| Formula | Symmetry | System | Theory | Remark | Orientationally averaged effective hole mass (harmonic average) [m_e] |
|---|---|---|---|---|---|
| YbYH$_{2}$O$_{4}$ | No. 6 | at the lattice parameters of LaYH$_{2}$O$_{4}$ | PBEsol | doubtful | 1.534 |
| W2Mo2Se5Te3 | P3m1 | - | GLLB-SC | - | 1.204 |